Simulation summary

- Ti2SeO (P-62m): WC DOS within ~0.4 eV of EF 0.321 states/eV per atom
- Nb2InC (R3m): DFT-PBEsol DOS within ~0.4 eV of EF 0.391 states/eV per atom
- NiPtAl4 (P4/mmm): HISS DOS within ~0.4 eV of EF 0.326 states/eV per atom, excess enthalpy over a mechanical mixture of Fm-3m PtAl2 and Fm-3m NiAl2 7.450 meV atom⁻¹
- TiCrSi4C6 (Pmm2): TPSS DOS within ~0.4 eV of EF 0.190 states/eV per atom, DOS spin polarization near EF 51.65 %, largest single-site spin moment (m_max) 1.808 μ_B
- CrB2 (P63/mmc): DFT-HSE06 DOS within ~0.4 eV of EF 0.218 states/eV per atom
- HfV2S4 (Imma): DFT-PBEsol DOS within ~0.4 eV of EF 0.469 states/eV per atom, largest single-site spin moment (m_max) 1.950 μ_B
- ordered BaZn0.25Cd0.75Sn (Imm2): DFT-PBEsol DOS within ~0.4 eV of EF 0.368 states/eV per atom, Voigt–Reuss–Hill shear modulus 24.34 GPa, VRH Young's modulus 59.52 GPa, highest Γ-point phonon frequency of the simulation cell 164.3 cm-1, νH 0.223, longitudinal sound velocity vl (polycrystalline) 3.337 km s⁻¹
- Nb2Ru (P4/mmm): N12 DOS within ~0.4 eV of EF 1.012 states/eV per atom